Simulation summary

zinc monoxide(010) (Pbca), slab thickness = 9.6 Å by HSEsol → EA 4.10 eV [experimental value: ZnO (P63mc): electron affinity 4.3 eV]
Y2ZrZn3(10-10) (P-3m1), slab thickness = 16.8 Å by HSE06 → density of electronic states g(E) within roughly 0.2 eV on either side of the Fermi level 0.628 states/eV per atom
Ga2Al3N3P2 (R3m) by r2SCAN → density of electronic states g(E) within roughly 0.4 eV on either side of the Fermi level 0.058 states/eV per atom
InAl2P2Sb (P3m1) by r2SCAN → calculated E_gap 0.00 eV
PdNiAu6 (I4/mmm), (100) surface, 4.0 Å film by r2SCAN → density of electronic states g(E) within roughly 0.2 eV on either side of the Fermi level 0.491 states/eV per atom, maximum atom-resolved spin moment 1.099 μ_B
Ni3CuAl4 (Pmmm), Au substituting for Cu, 1 in 4 by r2SCAN → unit-cell edge length a 2.905 Å, cell length b 4.099 Å, unit-cell edge length c 8.201 Å, doped-site bond distance d_avg, averaged over the 14 nearest neighbours 2.732 Å, volumetric strain based on volume per atom 1.761 %
Bi6Se2S4Te3 (Cm) by PET-OMat-S+D3(BJ) (machine-learned potential) → atomic volume 28.8 A^3/atom
ZrNi5As (P4/mmm), neutral Ni_Zr, 28-atom host supercell by HSE12 → density of electronic states g(E) within roughly 0.4 eV on either side of the Fermi level 0.239 states/eV per atom, spin polarisation near the Fermi level 15.83 %, total spin magnetic moment of the cell 3.73 μ_B, maximum atom-resolved spin moment 1.533 μ_B
LiFePb2O6 (R3), neutral v_Pb (site 2 of 2), supercell size: 40 atoms, reference: pure elements by BEEF-vdW (remark: doubtful: it includes the strain energy of another functional's geometry) → E_f 3.15 eV
CsCdBr2Cl (P4/mmm) by PBEsol (remark: doubtful) → hole effective mass (harmonic mean over directions) 0.464 m_0
ZrTiNbN3 (I4mm) by r2SCAN → density of electronic states g(E) within roughly 0.2 eV on either side of the Fermi level 0.398 states/eV per atom
CdGeTeO6 (P312), neutral Cd interstitial, 27-atom cell, from the pure elements by BEEF-vdW (remark: doubtful: it includes the strain energy of another functional's geometry) → E_f 3.34 eV